DFT results

Crystal & Symmetry & Method & Bulk modulus [GPa] \\
\hline
cubic C1 Hf3 N3 Nb1 & Pm$\bar{3}$m & GGA-PBEsol & 292 \\
In4N2AsSb & Pmm2 & GGA-PBEsol & 76 \\
orthorhombic Ag2 Al1 Ga1 O4 & Pnnm & GGA-PBEsol & 163 \\
monoclinic Co3 Ni5 & P2/m & GGA-PBEsol & 236 \\